- MoOCl$_3$(ads) → MoOCl$_2$(ads) + Cl(ads) on Mo(110) at a CH$_3$ precoverage of 7.1 nm⁻², supercell area of 1.12 nm²: harmonic transition-state theory on optB88-vdW//rev-vdW-DF2 (remark: the same calculation in rev-vdW-DF2 missed its lab check on clean surfaces' barriers; the barrier may be too high, as the path starts above the reactants' lowest state; the saddle has no imaginary mode on a rigid slab; the layer rearranges into a higher form than its reference, and a lower one may exist; an earlier saddle may be higher; may be too fast, as any rise to the separated fragments isn't counted) log10 of the reactive sticking coefficient at 300 °C, neglecting site blocking by the layer 0.0
- CHC on Al-terminated D0₂₃-ZrAl$_3$(110): rev-vdW-DF2 (remark: this method missed its lab check) formation energy with CH$_4$(g) and H$_2$(g) as reference states 3.06 eV
- amorphous multicomponent oxide with In, Ga and Zn cations in a mole ratio of 3:1:2, In atom (bonded to 6 O; to 5 O without the defect; 3.94 Å from the defect) at an O vacancy (charge 0; the missing O was bonded to 4 In; nearest metals In at 2.0 Å, In at 2.1 Å, In at 2.2 Å, In at 2.6 Å and Ga at 3.5 Å): HSE06 on r²SCAN geometries (remark: such values missed their lab check, which had only other elements; a learned potential made the glass; includes a lasting rearrangement of the glass) quadrupole coupling constant C_Q of ¹¹⁵In 116 MHz
- molybdenum hemicarbide (Mo$_2$C) [Pbcn], interstitial nitrogen diffusion, ground state N_C with the C atom pushed out, slow axis [100]: RPBE + harmonic transition-state theory on rescaled r²SCAN geometries and vibrations (remark: not checked against measurements; the lowest interstitial has a host atom off its site, which may take a high barrier to reach; in the undisturbed crystal it would dissolve less, bind to vacancies more strongly and perhaps move faster; one saddle of the network is mostly a move of host atoms, with an assumed prefactor; most of the impurity would be trapped at vacancies, so a measured diffusivity would be lower; reaching this path from the most stable site may cost more) log10 of the diffusion coefficient in m²/s at 100 °C -38.9, log10 of the diffusion coefficient in m²/s at 400 °C -24.7, log10 of the diffusion coefficient in m²/s at 800 °C -18.1, activation energy for diffusion from the Arrhenius slope at 400 °C 2.36 eV, log₁₀ of the diffusivity prefactor in m²/s at 400 °C -7.0
- SiO$_2$(101) (α-cristobalite, 4.9 single silanols/nm²), band of the bend of OH bonded to Hf and Si (mixed with the wag of NH2 bonded to Hf and N; one mode per cell) at the reacting site after the step O-HfCl3* + N2H4 → O-HfCl2(NHNH2)* + HCl (earlier: HfCl4 binds at O-H and loses Cl as HCl), 1.6 nm² surface cell: rev-vdW-DF2 (remark: not checked against measurements; the product may have lower forms) out-of-plane IR intensity per cell 250 km/mol
- ditungsten nitride (W$_2$N) [I4$_1$/amd], palladium substitutional on tungsten (PdW): PBEsol on r²SCAN geometries (remark: not checked against measurements; the host's order may not be its lowest) heat of solution of palladium (references: bulk Pd and bulk W) 0.47 eV
- clean Cu(111) surface after addition of 4.6 N/nm², recoil ejection of CuN from the surface, CuN with its shared ligands kicked outward normal to the surface, its Cu bonded to 8 surface Cu and 1 surface N atoms, its N atoms making 3 bonds to surface Cu, Cu 0.27 Å under the uppermost atom, 0.66 nm², 0 K, one run at 8.228 eV recoil, fragment being the kicked atoms carrying any ligands that held on, minus any that split away: r²SCAN molecular dynamics force opposing the fragment's departure at 148.95 fs 1.78 eV/Å, force opposing the fragment's departure at 174.22 fs 0.14 eV/Å, force opposing the fragment's departure at 177.02 fs 0.12 eV/Å
- Si(001)-2×1 without spectator adsorbates, band of the bend of SiH bonded to Ge and two Si (2 modes per cell) at the reacting site after the step SiH2* → SiH* + H* (bridging neighbouring atoms of two dimers in one row (Ge and Ge)), 2.4 nm² surface cell: rev-vdW-DF2 (remark: not checked against measurements; the product may have lower forms) out-of-plane IR intensity per cell 0.0 km/mol
- Al$_2$SiO$_5$/GaN(0001) interface, Ga dangling bond (backed by three N) with added Cl (charge +2; at the interface at the Ga face (0001) of GaN; nearest its centre are Cl at 1.2 Å, Ga at 1.2 Å and O at 2.1 Å) in a stack: PBEsol on HSE06 geometries (remark: atoms' shifts narrowly missed their lab check; one small model of the interface; includes a wider rearrangement of the stack; atoms move off their sites) initial-state shift in the 2p binding energy of one gallium atom caused by the defect centered 1.2 Å away 1.38 eV, initial-state shift in the 1s binding energy of one oxygen atom caused by the defect centered 2.1 Å away 1.99 eV, initial-state shift in the 1s binding energy of one nitrogen atom caused by the defect centered 2.4 Å away 0.76 eV, mean initial-state N 1s core-electron binding energy shift (ΔCEBE) induced by the defect on 2 atoms lying 2.5 Å from its centre 0.79 eV, initial-state shift in the 1s binding energy of one oxygen atom caused by the defect centered 2.9 Å away 0.76 eV, initial-state shift in the 2p binding energy of one gallium atom caused by the defect centered 3.2 Å away 0.69 eV
- diamond (carbon), NV center (NC–VC), trigonal C_3v center, charge q = +1: HSE06 at r²SCAN's lattice mean separation of the defect's nitrogen atom from 3 neighbouring carbon atoms 1.477 Å
- amorphous multicomponent oxide with In, Ga and Zn cations in a mole ratio of 2:3:1, O atom (bonded to 3 In; 3.01 Å from the defect) at interstitial H (charge +1; as a hydroxyl; nearest metals Zn at 2.5 Å, In at 2.7 Å, Zn at 2.7 Å, In at 2.8 Å and Ga at 3.1 Å): r2SCAN meta-GGA (remark: such values missed their lab check; a learned potential made the glass; includes a lasting rearrangement of the glass) nuclear quadrupole coupling constant C_Q of ¹⁷O 5.11 MHz, asymmetry parameter η of the electric field gradient tensor 0.34
- H in an interstice of the coincidence-type interphase boundary between (110)-oriented tetragonal MoSi$_2$ and (0001)-oriented, N-terminated WC-type TaN, one solute per 0.71 nm² of interface, lattice-matched at 4:9 surface cells with a 0.1° twist, mismatch strain of 2.8% and 2.5% taken up by TaN: r2SCAN meta-GGA (remark: not checked against measurements; an idealized interface, with no sites tried inside the TaN; the fracture surfaces are metastable; the host has moments that may be an artifact) free surface segregation energy, bulk MoSi$_2$ interstitial site → MoSi$_2$ fracture surface (negative when surface-bound) -2.35 eV
- amorphous In-Zn-O with In:Zn = 2:1, O atom (neighbours Zn at 1.93 Å (which has 4 O), Zn at 2.03 Å (4 O), Zn at 2.05 Å (4 O), In at 2.22 Å (6 O)), melt-quench model no. 1, without defects, 1 eV smearing, energy calibration from the experimental ZnO peak position: r²SCAN with a full core hole (remark: such values missed their lab check; a learned potential made the glass) onset energy of the oxygen K-edge NEXAFS spectrum at the 0.25 Mb level 532.03 eV, O K-edge XAS intensity-weighted average energy (IWAE, 528–548 eV) 538.43 eV, location of the 1st of 3 maxima in the O K-edge absorption cross-section 534.1 eV, position of the 2nd of 3 oxygen K-edge absorption peaks 540.8 eV, O K-edge absorption peak energy (3rd of 3 peaks) 546.1 eV
- InSb (space group F-43m) doped with 4.5×10²⁰ cm⁻³ Sn occupying 3.12% of the Sb sublattice, regular array of uncharged dopant atoms, r2SCAN+rVV10-optimized cell of the undoped host, spin-orbit effects omitted: HSE06 on r²SCAN geometries (remark: this method missed its lab check) calculated doping-induced band gap change between the host-like band edges -0.039 eV
- orthorhombic (Pca2_1) ZrO$_2$(001) ferroelectric capacitor with Mo(110) electrodes at zero bias, 8 cation planes thick, bcc Mo strained to fit the film, abrupt single-domain model, polarization counted from cubic fluorite, with 1/2 F added for each outermost cation at its top interface, polarized away from the top interface, planes counted from the interface that the polarization points away from: r²SCAN+rVV10 (remark: not checked against measurements) N(E$_F$) in cation plane 7 0.0079 per eV per cation, N(E$_F$) in cation plane 8 0.15 per eV per cation
- hexagonal boron nitride, aluminum–boron complex (AlB–BN), at the measured lattice, charge +3, spin 1/2, about Cs symmetry, nucleus: Al with 3 N at 1.98 to 1.99 Å and 1 B at 2.13 Å, part of the defect, 2.13 Å from the atom with the most spin: HSE06 hybrid DFT (remark: the isotropic part lacks core polarization) isotropic component of the aluminum-27 hyperfine interaction 180 MHz, axial part b of the aluminum-27 hyperfine interaction (A∥ = A$_{iso}$ + 2b) 6.07 MHz